(Sr, W) co-doped monoclinic HfO₂ (P21/c) with 6.25% Sr and 6.25% W on the cation sites, fully relaxed Hf₂₈Sr₂W₂O₆₄ supercell, one special quasi-random structure / r²SCAN+rVV10 / effective coordination number (ECN) of Sr: 6.7 / d_mean(Sr), bond length: 2.365 Å / effective coordination number (ECN) of Hf: 6.6 / d_mean(Hf), bond length: 2.125 Å / effective coordination number (ECN) of W: 6.2 / d_mean(W), bond length: 1.969 Å